Computed values

| Crystal | System | Theory | Result |
|---|---|---|---|
| transition state in the aqueous oxidation of the Ge-H bond of GeH(GeH3)2-H (a cluster model of germanium) by HOCl | 3 further explicit waters, etchant at 1 mol/L, one-step oxidation; at this point: Ge-O forms, H-O forms, Ge-H breaks and O-Cl breaks | B3LYP-D4/C-PCM | interatomic distance r(Ge-H) for the bond to the departing group 1.648 Å; imaginary-mode frequency νi (magnitude) 709 cm^-1; internuclear distance of the nascent Ge–O bond 3.011 Å; bond angle between the attacking and departing groups 9 ° |
| second intermediate in the aqueous cleavage of the Ge-H bond of Ge(GeH3)(OH)2-H (a cluster model of germanium) by OH⁻ | 3 further explicit waters, etchant at 1 mol/L, associative path; at this point: with the bond broken and a new group on the center | B3LYP-D4/C-PCM | interatomic distance r(Ge-H) for the bond to the departing group 3.553 Å |
| gaseous GeH2Cl2⁻ | doublet, anion of: dichlorogermane | ωB97X-D3(BJ) | Ge–H distance (center to ligand) 1.551 Å; Ge–Cl distance (center to ligand) 2.408 Å; bond angle ∠(Cl–Ge–Cl) 161 °; angle Cl-Ge-H 96 °; bond angle ∠(H–Ge–H) 108 ° |
| the first transition state in the aqueous cleavage of the Ge-H bond of Ge(SiH3)F2-H (a cluster model of SiGe) by water | 3 further explicit waters, in pure water, associative path; at this point: Ge-O forms and H transfer | B3LYP-D4/C-PCM | interatomic distance r(Ge-H) for the bond to the departing group 1.551 Å; imaginary-mode frequency νi (magnitude) 101 cm^-1; internuclear distance of the nascent Ge–O bond 2.213 Å; bond angle between the attacking and departing groups 151 ° |
| second transition state in the aqueous cleavage of the Ge-H bond of GeH2(SiH3)-H (a cluster model of SiGe) by OH⁻ | 3 further explicit waters, etchant at 1 mol/L, direct path with no adduct; at this point: H transfer | B3LYP-D4/C-PCM | interatomic distance r(Ge-H) for the bond to the departing group 3.344 Å; imaginary-mode frequency νi (magnitude) 1281 cm^-1 |
| first intermediate in the aqueous cleavage of the Ge-H bond of GeH3-H by OH⁻ | 3 further explicit waters, etchant at 1 mol/L, associative path; at this point: adduct | B3LYP-D4/C-PCM | interatomic distance r(Ge-H) for the bond to the departing group 1.655 Å; Ge–O bond distance (new bond) 2.206 Å; ∠(new ligand–central atom–leaving group) 178 ° |
| gaseous GeHF2 | name: difluorogermyl radical | ωB97X-D3(BJ) | Ge-H internuclear distance 1.558 Å; Ge–F distance (center to ligand) 1.736 Å; bond angle ∠(F–Ge–F) 104 °; angle F-Ge-H 107 ° |
| exchange reaction GeH4(g) + Al(CH3)3(g) → GeH3CH3(g) + AlH(CH3)2(g) | - | ωB97X-D3(BJ) | bond length r(Ge–H) (reactant 1, reacting bond) 1.53 Å; Mayer's bond order for the reacting germanium-hydrogen bond in the first-listed reactant 0.96; Hirshfeld stockholder charge of the first reactant's germanium atom 0.24 e; second reactant's reacting Al–C bond length 1.96 Å; BO_Mayer(Al–C) of the reacting bond in reactant 2 1.05; Hirshfeld charge at the Al center of the second reactant 0.59 e |
| fourth intermediate in the aqueous oxidation of the Ge-H bond of GeF3-H by HO2⁻ | 3 further explicit waters, etchant at 1 mol/L, multistep oxidation; at this point: adduct | B3LYP-D4/C-PCM | interatomic distance r(Ge-H) for the bond to the departing group 1.547 Å |
| the first transition state in the aqueous oxidation of the Ge-H bond of Ge(GeH3)(OH)2-H (a cluster model of germanium) by HO2⁻ | 3 further explicit waters, etchant at 1 mol/L, multistep oxidation; at this point: Ge-O forms and H transfer | B3LYP-D4/C-PCM | interatomic distance r(Ge-H) for the bond to the departing group 1.539 Å; imaginary-mode frequency νi (magnitude) 763 cm^-1; internuclear distance of the nascent Ge–O bond 2.718 Å; bond angle between the attacking and departing groups 76 ° |
| second transition state in the aqueous cleavage of the Ge-H bond of GeH(GeH3)2-H (a cluster model of germanium) by OH⁻ | 6 further explicit waters, etchant at 1 mol/L, direct path with no adduct; at this point: H transfer | B3LYP-D4/C-PCM | interatomic distance r(Ge-H) for the bond to the departing group 3.435 Å; imaginary-mode frequency νi (magnitude) 1357 cm^-1 |
| transition state in the aqueous oxidation of the Ge-H bond of GeH(GeH3)2-H (a cluster model of germanium) by H2O2 | 2 further explicit waters, etchant at 1 mol/L, one-step oxidation; at this point: Ge-O forms, H-O forms, Ge-H breaks, O-O breaks and 3 H transfers | B3LYP-D4/C-PCM | interatomic distance r(Ge-H) for the bond to the departing group 1.667 Å; imaginary-mode frequency νi (magnitude) 853 cm^-1; internuclear distance of the nascent Ge–O bond 2.959 Å; bond angle between the attacking and departing groups 8 ° |
| gaseous GeH3Me | name: methylgermane | ωB97X-D3(BJ) | Ge–H distance (center to ligand) 1.537 Å; Ge-C internuclear distance 1.952 Å; angle C-Ge-H 110 °; bond angle ∠(H–Ge–H) 109 ° |
| gaseous GeH(NMe2)2⁺ | singlet, cation of: bis(dimethylamido)hydridogermanium | ωB97X-D3(BJ) | Ge–H distance (center to ligand) 1.516 Å; Ge–N distance (center to ligand) 1.746 Å; smallest hydrogen–germanium–nitrogen angle 117 °; max. bond angle H-Ge-N 118 °; bond angle ∠(N–Ge–N) 125 ° |
| intermediate in the aqueous cleavage of the Ge-H bond of Ge(SiH3)2F-H (a cluster model of SiGe) by F⁻ | 3 further explicit waters, etchant at 1 mol/L, associative path; at this point: adduct | B3LYP-D4/C-PCM | interatomic distance r(Ge-H) for the bond to the departing group 1.536 Å; Ge–O bond distance (new bond) 1.969 Å; ∠(new ligand–central atom–leaving group) 93 ° |
| intermediate in the aqueous cleavage of the Ge-H bond of GeH(SiH3)(OH)-H (a cluster model of SiGe) by HF | 3 further explicit waters, etchant at 1 mol/L, associative path; at this point: adduct | B3LYP-D4/C-PCM | interatomic distance r(Ge-H) for the bond to the departing group 1.531 Å; Ge–F bond distance (new bond) 1.902 Å; ∠(new ligand–central atom–leaving group) 96 ° |